Calculated properties

| Compound | Space group | Case | Method | Remark | Result | measured |
|---|---|---|---|---|---|---|
| BaCaHf2O6 | P4/mmm, No. 123 | - | SevenNet-0 (machine-learned potential) | - | modulus of rigidity (Hill average) 89.09 GPa; Young's modulus (Voigt–Reuss–Hill average) 226.4 GPa; c11 324.8 GPa; c12 90.60 GPa; c13 82.46 GPa; c33 319.8 GPa | - |
| Nb2WCN2 | P3m1, No. 156 | - | PBE | - | formation enthalpy -0.78 eV/atom | - |
| 2H-silicon carbide | P6_3mc, No. 186 | - | PBE | - | B_0 213 GPa | SiC (phase not stated): bulk modulus = 214 GPa (ceramic, armour-grade tile, density 3.152 g/cm3, ultrasonic) |
| θ-aluminum oxide | C2/m, No. 12 | +0.8% biaxial strain in the (001) plane | PBE | - | CBM effective mass 0.37 m_0 | - |
| MoSeTe | - | two-dimensional (2D) nanosheet, +3% uniaxial strain along a shortest lattice vector, other dimensions held | Stillinger-Weber (force field) | without LO-TO splitting | ω_max(Γ) 379 cm⁻¹ | - |
| Sr2YTaF12 | C222, No. 21 | - | LDA | doubtful | CBM effective mass 6.51 m_0 | - |
| BeGa2O4 | P2_1/m, No. 11 | +3.6% biaxial strain in the (001) plane, other dimensions held | HSE06@PBE | - | theoretical minimum direct energy gap 4.026 eV | - |
| Sn2Si4C5Ge | P3m1, No. 156 | +1.5% biaxial strain in the (0001) plane | PBE | - | lattice constant a 3.431 Å; lattice parameter c 16.90 Å; calculated density 4.649 g/cm³; average nearest-neighbor distance 1.994 Å; min. Si–1NN distance 1.889 Å; distance from Si to its farthest first-shell neighbor 2.064 Å | - |